DFT results

crystal & space group & method & remark & mixing energy relative to AsTaO$_4$ and SbTaO$_4$ in the Pnna structure [meV per atom] \\
\hline
orthorhombic AsO$_8$SbTa$_2$ & Pnn2 & LDA & doubtful: it includes the strain energy of another functional's geometry & -5.070 \\
monoclinic AsO$_{16}$Sb$_3$Ta$_4$ & P2 & MACE-MPA-0 (machine-learned potential) & doubtful: the cell and its end members may not have kept one structure & -0.135 \\